Calculated properties

We ran r²SCAN on NiSn (P6/mmm) and found that its rigidity modulus is 51 GPa and its elastic modulus is 135 GPa.

When LiCrSi2O6 (P21/c) is calculated with r²SCAN+U, the rigidity modulus is 80 GPa and the elastic modulus is 194 GPa.

We ran r²SCAN+rVV10 on monoclinic thallium monosulfide (C2/c) and found that its rigidity modulus is 12 GPa and its elastic modulus is 30 GPa.

We ran r²SCAN on sodium tellurate (Pbcn) and found that its rigidity modulus is 35 GPa and its elastic modulus is 90 GPa.

We ran r²SCAN+rVV10 on SrSnS2 (R-3m) and found that its rigidity modulus is 32 GPa and its elastic modulus is 80 GPa.

When YMn2NbO6 (R3) is calculated with r²SCAN, the rigidity modulus is 63 GPa and the elastic modulus is 166 GPa.

We ran r²SCAN+rVV10 on NaBa2La5Zn18Si6 (P4/mmm) and found that its rigidity modulus is 27 GPa and its elastic modulus is 67 GPa.

We ran r²SCAN on La4Al3O10 (I4/mmm) and found that its rigidity modulus is 113 GPa and its elastic modulus is 284 GPa.

We ran r²SCAN on BiZnO2Cl (P4mm) and found that its rigidity modulus is 25 GPa and its elastic modulus is 67 GPa.

When NiMnAl2O6 (R3) is calculated with r²SCAN+U, the rigidity modulus is 135 GPa and the elastic modulus is 339 GPa.

We ran r²SCAN on W2ReSi (P4/nmm) and found that its rigidity modulus is 167 GPa and its elastic modulus is 423 GPa.

When TiRu4Ga5 (Cmmm) is calculated with r²SCAN, the rigidity modulus is 94 GPa and the elastic modulus is 244 GPa.